[rev-vdW-DF2] AlH(CH3)2* on Al/Rh-terminated RhAl(110) precovered with 5.9 Cl*/nm², 1.01 nm² cell (remark: a bond is so stretched that an adsorbate may be little more than its pieces; the layer rearranges into a higher form than its reference, and a lower one may exist; it may split as it lands): net QTAIM charge on the adsorbate = 0.85 e, change in surface work function after adsorption = -0.29 eV, highest-frequency harmonic mode of the adsorbate = 3024 cm-1
[rev-vdW-DF2] CH3 adsorbed on Mo(321) with a precoverage of 9.0 CO nm⁻², 1.11 nm² cell (remark: the layer has a lower arrangement that the search missed; the search may have missed a lower arrangement of the layer): net QTAIM charge on the adsorbate = -0.40 e, change in surface work function after adsorption = -0.22 eV, highest-frequency harmonic mode of the adsorbate = 2902 cm-1
[rev-vdW-DF2] Ti(N(CH3)2)2Cl adsorbed on Si/Ti-terminated C54-TiSi2(131) (axes a < b < c): net QTAIM charge on the adsorbate = -0.10 e, work function change upon adsorption at one adsorbate per 1.11 nm² = -0.29 eV, highest-frequency harmonic mode of the adsorbate = 3018 cm-1
[r2SCAN+rVV10] SiMe4 adsorbed on GaN(0001), with NH2 on three in four of the top Ga atoms and NH3 on the rest, coverage 0.95 per nm², intact (remark: the slab has an unscreened polarization field): net atoms-in-molecules (Bader) charge on the adsorbate = -0.02 e, vacuum level shift ΔE_vac due to adsorption = 0.03 eV
[rev-vdW-DF2] N2O adsorbed on Rh(111) precovered with 1.3 hfac per nm², 1.57 nm² cell, hfac: hexafluoroacetylacetonate: net QTAIM charge on the adsorbate = -0.58 e, change in surface work function after adsorption = 0.12 eV, highest-frequency harmonic mode of the adsorbate = 1563 cm-1
[rev-vdW-DF2] SiH2 on F-precovered (15.4 F/nm²) Ru/Si-terminated CsCl-type RuSi(110), 0.97 nm² cell (remark: the surface itself rearranges; the layer rearranges into a lower form than its reference; the search may have missed a lower arrangement of the layer; may include a further rebuilding of the surface; the layer is metastable): net QTAIM charge on the adsorbate = 0.57 e, change in surface work function after adsorption = -0.20 eV, highest-frequency harmonic mode of the adsorbate = 2270 cm-1
[r2SCAN+rVV10] Hf(NMe2)4 adsorbed on bare amorphous HfO2, coverage 0.84 per nm², intact (remark: one small patch, and a learned potential made the glass): net atoms-in-molecules (Bader) charge on the adsorbate = 0.15 e, vacuum level shift ΔE_vac due to adsorption = -0.55 eV
[rev-vdW-DF2] Al(N(CH3)2)F on the Al/Ru-terminated RuAl(110) surface: net QTAIM charge on the adsorbate = 0.57 e, work function change upon adsorption at one adsorbate per 1.01 nm² = -0.01 eV, highest-frequency harmonic mode of the adsorbate = 2985 cm-1
[rev-vdW-DF2] SiHCl2 adsorbed on Si-terminated tetragonal WSi2(112) precovered with 4.8 CH3 per nm², 1.24 nm² cell (remark: the surface itself rearranges; the layer rearranges into a higher form than its reference, and a lower one may exist): net QTAIM charge on the adsorbate = -0.41 e, change in surface work function after adsorption = 0.51 eV, highest-frequency harmonic mode of the adsorbate = 2064 cm-1
[rev-vdW-DF2] Hf(CpH)(NH2)Cp adsorbed on Hf/N-terminated HfN(100): net QTAIM charge on the adsorbate = -0.51 e, work function change upon adsorption at one adsorbate per 1.54 nm² = 0.03 eV, highest-frequency harmonic mode of the adsorbate = 3441 cm-1
[r2SCAN+rVV10] MoF6 on fluorinated anatase TiO2(101) (5.2 terminal and 5.2 bridging F per nm²), coverage 0.86 per nm², intact: net atoms-in-molecules (Bader) charge on the adsorbate = 0.00 e, vacuum level shift ΔE_vac due to adsorption = -0.04 eV
[rev-vdW-DF2] SiHCl2 on CH3-covered, Si-terminated TaSi2(10-12) (CH3 coverage 7.9 nm⁻²), 1.53 nm² cell (remark: the surface itself rearranges; the layer rearranges into a higher form than its reference, and a lower one may exist; an adsorbed state may be short-lived; the layer has a lower arrangement that the search missed): net QTAIM charge on the adsorbate = -0.72 e, change in surface work function after adsorption = 0.33 eV, highest-frequency harmonic mode of the adsorbate = 1542 cm-1